Calculated properties

Calculations on ordered Sn₀.₅Ge₁.₅C₃ in R3m, no. 160 with DFT-LDA (remark: doubtful: it includes the strain energy of another functional's geometry) yield an energy of formation of 1.0 eV per atom. With GGA-PBEsol, we obtain for Cu4ZnHgSn2Se6Te2 in Cm an energy of formation of -0.2 eV per atom. Calculations on BiPd₄Pt₄ in I4/mmm, no. 139 with HSE06 hybrid DFT (remark: doubtful: it includes the strain energy of another functional's geometry) yield an energy of formation of -0.2 eV per atom. Calculations on HfMnO₄ in P2/c, no. 13 with r2SCAN meta-GGA (remark: not the ground state) yield an energy of formation of -2.9 eV per atom. With SCAN+rVV10, we obtain for Co₂GeIrNi₃Si₅ in Pmm2, no. 25 (remark: doubtful: it includes the strain energy of another functional's geometry) an energy of formation of -0.4 eV per atom. With SevenNet-l3i5 (machine-learned potential), we obtain for Pt₃S₄SeTe in R3, no. 146 (remark: doubtful: it includes the strain energy of another functional's geometry) an energy of formation of -0.3 eV per atom. With SevenNet-0+D3(BJ) (machine-learned potential), we obtain for As2OS2 in P1 an energy of formation of -0.5 eV per atom. With HSE06 hybrid DFT, we obtain for IO₆RhSr in P312, no. 149 an energy of formation of -1.2 eV per atom. Calculations on Au₄BaSn₂Sr₃ in C2, no. 5 with PET-MAD-S 1.6 (machine-learned potential) yield an energy of formation of -0.8 eV per atom. Calculations on BaRu2Ge2 in Fddd with MACE-MPA-0 (machine-learned potential) yield an energy of formation of -0.5 eV per atom. With HSE06 hybrid DFT, we obtain for AlMg₃O₈ScSi in Cm, no. 8 an energy of formation of -3.0 eV per atom. With r2SCAN meta-GGA, we obtain for Br₂Cl₄Cs₂Ge in I4/mmm, no. 139 an energy of formation of -1.6 eV per atom.